Simulation summary

Bis(cyclopentadienyl)dimethylhafnium adsorbed on a full inhibitor layer of acetic acid (bound by AcOH + NH2* → C2H3O2* + NH3; 4.3 per nm²), less one molecule per cell, on amorphous Si3N4 with 4.3 NH2 and 4.3 NH per nm² (1.16 nm² cell) was studied in transition-state theory on HSE06-D3(BJ)//r2SCAN+rVV10 (remark: not checked against measurements; one patch of a glass that a learned potential made; the slab has a lower form; with estimated vibrations), where its Arrhenius Ea for molecular desorption at 250 °C equals 0.83 eV, its log10 of the rate constant for non-dissociative desorption in s⁻¹ at 150 °C equals 7.9, its log10 of the rate constant for non-dissociative desorption in s⁻¹ at 250 °C equals 9.8 and its log10 of the rate constant for non-dissociative desorption in s⁻¹ at 350 °C equals 11.1.
Bis(ethylcyclopentadienyl)ruthenium adsorbed on a full inhibitor layer of butanal (bound by butanal → C4H7O* + ½ H2; 5.6 per nm²) on clean TiN (100) facet (1.78 nm² cell) was studied in transition-state theory on rev-vdW-DF2//r2SCAN+rVV10 (remark: not checked against measurements; with estimated vibrations), where its Arrhenius Ea for molecular desorption at 250 °C equals 0.56 eV, its log10 of the rate constant for non-dissociative desorption in s⁻¹ at 150 °C equals 11.5 and its log10 of the rate constant for non-dissociative desorption in s⁻¹ at 250 °C equals 12.8.
Bis(ethylcyclopentadienyl)ruthenium adsorbed on a full inhibitor layer of methanesulfonic acid (bound by MeSO3H + OH* → CH3SO3* + H2O; 0.7 per nm²) on model SiOCH: methylated a-SiO2, 2.8 Si-CH3 nm⁻², 1.4 OH nm⁻² (1.45 nm² cell) was studied in transition-state theory on ωB97M-V//r2SCAN+rVV10 (remark: not checked against measurements; one patch of a glass that a learned potential made; the slab may have a lower form; with estimated vibrations), where its Arrhenius Ea for molecular desorption at 250 °C equals 0.64 eV, its log10 of the rate constant for non-dissociative desorption in s⁻¹ at 150 °C equals 10.6, its log10 of the rate constant for non-dissociative desorption in s⁻¹ at 250 °C equals 12.0 and its log10 of the rate constant for non-dissociative desorption in s⁻¹ at 350 °C equals 13.0.
Within transition-state theory on HSE06-D3(BJ)//r2SCAN+rVV10, isopropoxodimethylaluminium adsorbed on a full inhibitor layer of bis(dimethylamino)dimethylsilane (bound by SiMe2(NMe2)2 + H* → SiC4H12N* + C2H7N; 1.8 per nm²), less one molecule per cell, on amorphous Al2O3 film surface with an areal OH density of 7.2/nm² (1.11 nm² cell) (remark: not checked against measurements; one patch of a glass that a learned potential made; the slab has a lower form; with estimated vibrations) is found to have an Arrhenius Ea for molecular desorption at 250 °C of 2.38 eV, a log10 of the rate constant for non-dissociative desorption in s⁻¹ at 150 °C of -7.8, a log10 of the rate constant for non-dissociative desorption in s⁻¹ at 250 °C of -2.3 and a log10 of the rate constant for non-dissociative desorption in s⁻¹ at 350 °C of 1.3.
Octylphosphonic acid adsorbed on bare (111) face of copper (1.48 nm² cell) was studied in transition-state theory on optB88-vdW//r2SCAN+rVV10 (remark: not checked against measurements; crowded by its periodic images), where its Arrhenius Ea for molecular desorption at 250 °C equals 1.67 eV, its log10 of the rate constant for non-dissociative desorption in s⁻¹ at 150 °C equals 0.3, its log10 of the rate constant for non-dissociative desorption in s⁻¹ at 250 °C equals 4.1, its log10 of the rate constant for non-dissociative desorption in s⁻¹ at 350 °C equals 6.7 and its log10 of the rate constant for non-dissociative desorption in s⁻¹ at 450 °C equals 8.5.
Within transition-state theory on rev-vdW-DF2//r2SCAN+rVV10, AlCl3 adsorbed on bare (0001) face of ruthenium (1.01 nm² cell) (remark: this method missed its lab check on desorption) is found to have an Arrhenius Ea for molecular desorption at 250 °C of 2.18 eV, a log10 of the rate constant for non-dissociative desorption in s⁻¹ at 150 °C of -9.6, a log10 of the rate constant for non-dissociative desorption in s⁻¹ at 250 °C of -4.6, a log10 of the rate constant for non-dissociative desorption in s⁻¹ at 350 °C of -1.2 and a log10 of the rate constant for non-dissociative desorption in s⁻¹ at 450 °C of 1.2.
Tricarbonyl(cycloheptatriene)molybdenum adsorbed on bare (110) face of tungsten (1.13 nm² cell) was studied in transition-state theory on rev-vdW-DF2//r2SCAN+rVV10 (remark: this method missed its lab check on desorption; the adsorbed molecule has a nearly broken bond), where its Arrhenius Ea for molecular desorption at 250 °C equals 5.87 eV, its log10 of the rate constant for non-dissociative desorption in s⁻¹ at 150 °C equals -48.5, its log10 of the rate constant for non-dissociative desorption in s⁻¹ at 250 °C equals -35.1, its log10 of the rate constant for non-dissociative desorption in s⁻¹ at 350 °C equals -26.1 and its log10 of the rate constant for non-dissociative desorption in s⁻¹ at 450 °C equals -19.6.
Isopropanol adsorbed on amorphous HfO2 film surface with an areal OH density of 6.7/nm² (1.19 nm² cell) was studied in transition-state theory on r2SCAN+rVV10 (remark: not checked against measurements; one patch of a glass that a learned potential made), where its Arrhenius Ea for molecular desorption at 250 °C equals 1.14 eV, its log10 of the prefactor of molecular desorption in s⁻¹ at 250 °C equals 17.3, its log10 of the rate constant for non-dissociative desorption in s⁻¹ at 150 °C equals 3.7, its log10 of the rate constant for non-dissociative desorption in s⁻¹ at 250 °C equals 6.3, its log10 of the rate constant for non-dissociative desorption in s⁻¹ at 350 °C equals 8.1 and its log10 of the rate constant for non-dissociative desorption in s⁻¹ at 450 °C equals 9.3.
3-hexyne adsorbed on a-WO3 with 4.1 OH/nm² (W native oxide model) (1.46 nm² cell) was studied in transition-state theory on ωB97M-V//r2SCAN+rVV10 (remark: not checked against measurements; one patch of a glass that a learned potential made), where its Arrhenius Ea for molecular desorption at 250 °C equals 0.78 eV, its log10 of the rate constant for non-dissociative desorption in s⁻¹ at 150 °C equals 7.6, its log10 of the rate constant for non-dissociative desorption in s⁻¹ at 250 °C equals 9.4, its log10 of the rate constant for non-dissociative desorption in s⁻¹ at 350 °C equals 10.6 and its log10 of the rate constant for non-dissociative desorption in s⁻¹ at 450 °C equals 11.4.
(cyclopentadienyl)indium adsorbed on bare (110) face of molybdenum (1.12 nm² cell) was studied in transition-state theory on optB88-vdW//r2SCAN+rVV10 (remark: not checked against measurements; the adsorbed molecule has a nearly broken bond), where its Arrhenius Ea for molecular desorption at 250 °C equals 2.24 eV, its log10 of the rate constant for non-dissociative desorption in s⁻¹ at 150 °C equals -9.6, its log10 of the rate constant for non-dissociative desorption in s⁻¹ at 250 °C equals -4.4, its log10 of the rate constant for non-dissociative desorption in s⁻¹ at 350 °C equals -1.0 and its log10 of the rate constant for non-dissociative desorption in s⁻¹ at 450 °C equals 1.5.